Within r²SCAN+rVV10, the reaction AsH3(g) → AsH2* + H* (dissociative adsorption) at the two atoms of one dimer (bare Si and bare Si) on clean Si(001)-(2×1) with one Sn atom in the nearest equivalent top-layer site not bonded to the reaction site (A = 2.36 nm² per surface cell) is found to have a d(As–Si) at the TS (bond formed) of 2.41 Å, a d(H–Si) at the TS (bond formed) of 2.15 Å, a R(As-H) in the transition-state geometry, bond broken of 1.64 Å and a minimum possible magnitude of the imaginary frequency at the saddle point of 852 cm^-1.

Within PBEsol + Landauer transport, silver on the Si sublattice at the Σ11 (113)[1-10] symmetric tilt grain boundary in fluorite CoSi2 (areal solute density 1.07 atoms/nm²) (remark: the same calculation in r2SCAN missed its lab check on pure metals' clean boundaries; may not be converged) is found to have a change in specific resistance relative to the clean grain boundary of 0.11 fΩ m², an areal resistance of 1.98 fΩ m², an electron reflection coefficient R (mean) of 61.6 % and a Landauer conductance per unit cross-sectional area of 0.3114 ×10¹⁵ S/m².